{"compound": "BaCuSi", "space_group": "P2₁3, cubic", "system": "(210) face", "method": "r²SCAN", "surface energy [J/m2]": 0.7}
{"compound": "Pt2NiAl", "space_group": "I4/mmm", "system": "(114) surface", "method": "r2SCAN+rVV10", "surface energy [J/m2]": 2.4}
{"compound": "NbV2O6", "space_group": "Pmn21", "system": "(001) surface", "method": "r²SCAN", "surface energy [J/m2]": 1.1}
{"compound": "F₅Na₂OSb", "space_group": "Pmn2₁, orthorhombic", "system": "(011) face", "method": "r2SCAN+rVV10", "surface energy [J/m2]": 0.4}